Calculated properties

1. As5SbSe2Te7 (P3m1, #156): r2SCAN+D3(BJ) formation energy -0.02 eV/atom
2. PdCuNiSn (F-43m, #216): PBEsol formation energy -0.17 eV/atom
3. Nb2TaRe (P2/m, #10): PBEsol formation energy -0.17 eV/atom
4. ScAlO3 (Cm, #8): r²SCAN formation energy -3.44 eV/atom
5. InGa2AlO6 (Cm, #8): PBE formation energy -2.02 eV/atom
6. HfZr2WF12 (R-3m): LDA formation energy -3.13 eV/atom
7. CoPtCu2 (P2/m): MACE-MPA-0 (machine-learned potential) formation energy -0.01 eV/atom
8. MgSnP2 (R3m): PBE+D3(BJ) formation energy -0.23 eV/atom
9. SnHfS4 (Cmmm, #65): PET-OMAD-S (machine-learned potential) formation energy -0.88 eV/atom
10. CdMnS2 (Cm, #8): PBEsol formation energy -0.53 eV/atom
11. LaLuO3 (P21/m, #11): PBE (remark: doubtful: it includes the strain energy of another functional's geometry) formation energy -3.46 eV/atom
12. B1 YN: LDA formation energy -2.17 eV/atom [experiment: formation enthalpy -71.5 kcal/mol (fcc, 298 K)]